Q: What does r2SCAN+rVV10 give for rhombohedral BiInSe2 (space group R-3m)?
A: The colour CIELAB (L*) is 85, the colour CIELAB (a*) is -3, the colour CIELAB (b*) is 13 and the colour CIELAB (C*) is 13.

Q: What does r2SCAN give for tetragonal Ca2ZrPd9 (space group P4/mmm)?
A: The colour CIELAB (L*) is 79, the colour CIELAB (a*) is -2, the colour CIELAB (b*) is 2 and the colour CIELAB (C*) is 3.